Simulation summary

Sc6Ni13Ga4 [Im-3m] was studied in r²SCAN, where its R(450 nm) equals 57 %, its R(550 nm) equals 60 %, its R(633 nm) equals 64 % and its R(650 nm) equals 64 %. TlMnFeCl6 [P312, #149] was studied in r2SCAN+U+rVV10, where its E_f equals -1.27 eV/atom. Within r2SCAN+rVV10, La4GeAs2Te [P2/m, #10] is found to have a DOS at EF with SOC of 0.16 per eV per atom. Within r²SCAN, SrCu4Au8 [I4/mmm, #139] is found to have a computed energy gap of 0.00 eV.